Computed values

| Compound | Symmetry | System | Functional | Remark | Formation energy [eV] |
|---|---|---|---|---|---|
| Y8AuGe5 | I-4 | neutral Au-on-Ge antisite (site 1 of 2), 28-atom cell, from the pure elements | hybrid DFT (HSE06) | doubtful: it includes the strain energy of another functional's geometry | 1.20 |
| Zr$_{3}$NbAl$_{12}$ | No. 99 | neutral vacancy on the zirconium sublattice (V$_{\mathrm{Zr}}$) (site 1 of 3), 64-atom supercell, elemental reference states | hybrid DFT (HSE06) | doubtful: it includes the strain energy of another functional's geometry | 2.81 |
| Ge$_{3}$Si | No. 5 | neutral vacancy on the germanium sublattice (V$_{\mathrm{Ge}}$) (site 3 of 5), 24-atom cell, Ge-rich growth conditions | DFT (r2SCAN) | - | 2.42 |
| YbBi2O4I | P4/mmm | neutral I-on-Bi antisite, 32-atom cell, from the pure elements | SevenNet-l3i5 (machine-learned potential) | - | 0.24 |
| KAg$_{2}$VO$_{4}$ | No. 121 | neutral vacancy on the vanadium sublattice (v$_{\mathrm{V}}$), 32-atom supercell, elemental reference states | hybrid DFT (HSE06) | doubtful: it includes the strain energy of another functional's geometry | 15.02 |
| Y$_{3}$PdNiCuAl$_{3}$ | No. 143 | neutral palladium-on-aluminum antisite (Pd$_{\mathrm{Al}}$), 27-atom supercell, elemental reference states | MACE-MPA-0 (machine-learned potential) | - | -0.13 |
| W$_{2}$Mo$_{2}$STe$_{7}$ | No. 156 | neutral vacancy on the tellurium sublattice (V$_{\mathrm{Te}}$) (site 3 of 7), 36-atom supercell, elemental reference states | r2SCAN+rVV10 | - | 2.75 |
| RhNi3Se8 | P-3m1 | neutral Se-on-Ni antisite, 36-atom cell, from the pure elements | rVV10 | - | 1.47 |